Calculated properties

TaN, (11-20)-oriented film, t ≈ 7 Å, outermost Ta atoms replaced with Nb / PBE / density of states within about 0.2 eV of the Fermi energy 0.512 states/eV per atom
SnZrSe4 (space group #10) / LDA / density of states within about 0.2 eV of the Fermi energy 0.274 states/eV per atom
PdIr4 (space group #12), (100)-oriented surface, 4.0 Å slab / PBE / density of states within about 0.2 eV of the Fermi energy 1.861 states/eV per atom
B2 AlCo, (110)-oriented surface, 12.0 Å slab / r2SCAN / density of states within about 0.2 eV of the Fermi energy 0.459 states/eV per atom
ReMoS4 (space group #51), two-dimensional structure, 2 layers thick / LDA (VWN) / density of states within about 0.2 eV of the Fermi energy 0.463 states/eV per atom
Pt2GeSi (space group #31), (100)-oriented surface, 3.6 Å slab / PBE / density of states within about 0.2 eV of the Fermi energy 0.467 states/eV per atom
Li (space group Im-3m), (110) surface, 9.7 Å film / BLYP / density of states within about 0.2 eV of the Fermi energy 0.521 states/eV per atom
NbO2 (space group #194), two-dimensional structure, 4 layers thick / PBE+D3(BJ) / density of states within about 0.2 eV of the Fermi energy 0.720 states/eV per atom
CoNiSi4 (space group P4/mmm), (101) surface, 6.2 Å film / LDA (remark: doubtful) / density of states within about 0.2 eV of the Fermi energy 0.220 states/eV per atom
CdAu (space group #187), (11-20)-oriented surface, 6.1 Å slab / PBEsol (remark: doubtful) / density of states within about 0.2 eV of the Fermi energy 0.318 states/eV per atom
3R-TaS2 (space group R3m) / LDA / density of states within about 0.2 eV of the Fermi energy 0.745 states/eV per atom / mean carrier speed at the Fermi energy 2.786 10⁵ m/s
ZnMg2Si2 (space group #13), (001)-oriented surface, 6.7 Å slab / PBE+D4 (remark: doubtful) / density of states within about 0.2 eV of the Fermi energy 0.244 states/eV per atom
C54 TiGe2, (001)-oriented surface, 11.0 Å slab / r2SCAN / density of states within about 0.2 eV of the Fermi energy 0.688 states/eV per atom
NbSi2, (0001)-oriented film, t ≈ 13 Å, outermost Nb atoms replaced with Mo / LDA / density of states within about 0.2 eV of the Fermi energy 0.537 states/eV per atom
Mg (space group #225), (311)-oriented surface, 8.1 Å slab / PBEsol+D3(BJ) / density of states within about 0.2 eV of the Fermi energy 0.485 states/eV per atom
Al4Sr (space group #139) / RPBE / density of states within about 0.2 eV of the Fermi energy 0.246 states/eV per atom
alpha-SnO (space group P4/nmm) / PBE+D3(BJ) / density of states within about 0.2 eV of the Fermi energy 0.042 states/eV per atom
Pt4GeSi (space group #12), (010)-oriented surface, 8.0 Å slab / PBEsol / density of states within about 0.2 eV of the Fermi energy 0.517 states/eV per atom
NiRuSi4 (space group #123), (101)-oriented surface, 12.8 Å slab / r2SCAN / density of states within about 0.2 eV of the Fermi energy 0.317 states/eV per atom
AuIn4 (space group Ccce), (001) surface, 12.8 Å film / RPBE / density of states within about 0.2 eV of the Fermi energy 0.454 states/eV per atom
SnCuNi2 (space group #40) / PBE / density of states within about 0.2 eV of the Fermi energy 0.615 states/eV per atom
NaCl-type BiLu, (001)-oriented surface, 15.6 Å slab / PBE / density of states within about 0.2 eV of the Fermi energy 0.134 states/eV per atom
TiHfC2 (space group #123), (110)-oriented surface, 4.5 Å slab / r2SCAN / density of states within about 0.2 eV of the Fermi energy 0.073 states/eV per atom
SrBi3 (space group Pm-3m), (111) surface, 11.5 Å film / vdW-DF-cx / density of states within about 0.2 eV of the Fermi energy 0.689 states/eV per atom